We ran r2SCAN+rVV10 on triclinic C7H12N2O2 [P-1] and found that its ratio of bulk modulus to shear modulus is 1.98, its v_l is 4.47 km s⁻¹, its S-wave velocity V_S is 2.45 km s⁻¹, its mean sound speed is 2.74 km s⁻¹, its Debye characteristic temperature is 409 K and its κ_L,min is 1.3 W/mK.
We ran r2SCAN on tetragonal Ta5W [P4/mmm] and found that its hyperbolic bandwidth is 0.00 eV and its absorptive part ε_2 of the interband dielectric function averaged from 800 to 2500 nm is 22.
We ran r2SCAN+U on monoclinic LiCe2Cl6 [P21/c] and found that its cell volume per atom is 24.6 Å3/atom.
We ran r2SCAN + spin-orbit coupling on trigonal Cs3CaGe2Cl9 [P-3m1] and found that its valence-band spin splitting is 0.00 meV, its valence-band spin-splitting coefficient α is 0.00 eV Å, its CB split-off energy is 0.19 eV, its spin splitting Δ_CB is 0.00 meV and its spin-splitting strength α in the conduction band is 0.00 eV Å.
When Ag8TiS6 [Pna21] is calculated with r2SCAN, the mean Bader basin volume V_Bader of Ag is 19.2 Å3, the mean Bader basin volume V_Bader of Ti is 10.0 Å3 and the mean Bader basin volume V_Bader of S is 23.2 Å3.
When rhombohedral Ba8Rh3Pd [R-3m] is calculated with r2SCAN+rVV10, the average Bader charge of Ba is 0.84 e, the average Bader charge of Rh is -1.74 e and the average Bader charge of Pd is -1.51 e.
When tetragonal YMgRh2 [P4/mmm] is calculated with r2SCAN, the plasma frequency is 5.23 eV, the √⟨v_F²⟩ is 7.19 ×10⁵ m/s, the ρλ is 13.8 ×10⁻¹⁶ Ω m², the ω_p,min is 4.88 eV, the maximum Drude plasma frequency is 5.87 eV and the electrical resistivity times electron mean free path (ρ·λ) for transport along the best axis is 10.8 ×10⁻¹⁶ Ω m².
When orthorhombic Li2IrCl6 (lithium hexachloroiridate(IV)) [Pnnm] is calculated with r2SCAN, the effective mass of electrons is 1.90 m₀.
We ran r2SCAN on monoclinic GdPtF7 [P21/c] and found that its per-atom electron population of the occupied Gd(5d) states is 0.9, its centroid of the occupied Gd 5d PDOS (E_VBM = 0) is -3.91 eV, its per-atom electron population of the occupied Gd(4f) states is 7.0, its centroid of the occupied Gd 4f PDOS (E_VBM = 0) is -2.27 eV, its per-atom electron population of the occupied Pt(5d) states is 7.3 and its centroid of the occupied Pt 5d PDOS (E_VBM = 0) is -3.19 eV.
We ran r2SCAN on cubic TiTaMoRh [F-43m] and found that its imaginary part of the interband dielectric function at 0.5 eV is 27, its imaginary part of the interband dielectric function at 0.75 eV is 42, its imaginary part of the interband dielectric function at 1 eV is 46, its imaginary part of the interband dielectric function at 1.25 eV is 38, its imaginary part of the interband dielectric function at 1.5 eV is 43 and its imaginary part of the interband dielectric function at 2 eV is 33.
When tetragonal CaMoNiP2 [I-4m2] is calculated with r2SCAN, the EFG tensor eigenvalue V_zz for P is -3.60 ×10²¹ V/m² and the electric field gradient asymmetry η at the phosphorus nucleus is 0.88.
When orthorhombic ZrRuAs [Pnma] is calculated with r2SCAN, the orbital-resolved DOS at E_F for Zr 4d (eV⁻¹ per Zr atom) is 0.72, the orbital-resolved DOS at E_F for Ru 4d (eV⁻¹ per Ru atom) is 0.88, the orbital-resolved DOS at E_F for As 4s (eV⁻¹ per As atom) is 0.013 and the orbital-resolved DOS at E_F for As 4p (eV⁻¹ per As atom) is 0.16.
When tetragonal Na2Ag2TiS4 [I-42m] is calculated with r2SCAN+rVV10 shifted to the HSE06 gap, the refractive index n (λ → ∞) is 2.18, the ε_inf is 4.77, the 589 nm refractive index is 2.33, the double refraction at long wavelengths is 0.124, the optical birefringence at 589 nm is 0.150 and the Abbe value is 10.
When cubic TaOsSb [F-43m] is calculated with r2SCAN, the per-atom electron population of the occupied Sb(5p) states is 3.4 and the centroid of the occupied Sb 5p PDOS (E_VBM = 0) is -4.06 eV.
We ran r2SCAN+rVV10 on C26H30N2NiO4P2S4 [P-1] and found that its density of states effective mass for electrons is 8.6 m₀, its effective density of states in the conduction band at 300 K is 6.4e+20 cm^-3, its energy separation to the next conduction band of the same spin is 0.19 eV, its opposite-spin CB edge relative to the overall CB minimum is 0.32 eV, its valence-band hole effective mass is 24 m₀ and its valence band DOS mass is 6.9 m₀.
When Ti2CoIrSb2 [Pm] is calculated with r2SCAN, the average Bader charge of Ti is 1.45 e, the average Bader charge of Co is -0.92 e, the average Bader charge of Ir is -1.68 e and the average Bader charge of Sb is -0.15 e.
When tetragonal MgBeSn2P4 [I-4] is calculated with r2SCAN, the average Bader charge of Mg is 1.61 e, the average Bader charge of Be is 1.61 e, the average Bader charge of Sn is 1.02 e and the average Bader charge of P is -1.32 e.
When triclinic AuInTe2 [P-1] is calculated with r2SCAN+rVV10 shifted to the HSE06 gap, the computed E_onset − E_g is 0.50 eV, the direct absorption edge (α = 10 μm⁻¹) is 2.10 eV, the direct optical absorption coefficient α at λ = 589 nm is 10 per μm and the theoretical maximum power conversion efficiency of a 0.5 μm thick solar cell from direct absorption is 15.5 %.
When cubic Sr4As2Te [Fd-3m] is calculated with r2SCAN+rVV10, the computed E_g^dir (with SOC) is 1.46 eV.
We ran r2SCAN on orthorhombic Au(AsF6)F [Imma] and found that its Weiss temperature θ_W is -157 K.
When monoclinic Ge2AsTe4 [C2/m] is calculated with r2SCAN+rVV10, the g(E_F) is 0.32 per eV per atom.
We ran r2SCAN on RbCl3 [Pnma] and found that its bandgap (r2SCAN, SOC not included) is 2.92 eV.
We ran r2SCAN on hexagonal NiZn2Al [P63/mmc] and found that its orbital-resolved DOS at E_F for Ni 3d (eV⁻¹ per Ni atom) is 0.23, its orbital-resolved DOS at E_F for Zn 3d (eV⁻¹ per Zn atom) is 0.010 and its orbital-resolved DOS at E_F for Al 3p (eV⁻¹ per Al atom) is 0.36.
We ran r2SCAN on monoclinic Pb2GdTaO6 [C2/m] and found that its energy above the convex hull is 69 meV/atom, its atomization energy per atom is 6.00 eV per atom, its density is 9.61 g/cm^3 and its formation energy with SOC is -2.471 eV per atom.